DFT results

RPBE//rev-vdW-DF2 gives CC(C)O(a) → CCO(a) + C(a) on the molybdenum (321) surface (remark: not checked against measurements) a ΔrE for separately adsorbed species of -0.34 eV.
rev-vdW-DF2 predicts that the reaction CH2CHCHCH* + O* → CH2CHCCH* + OH* on Ru(10-15) (remark: not checked against measurements) has a ΔrE for separately adsorbed species of -0.05 eV.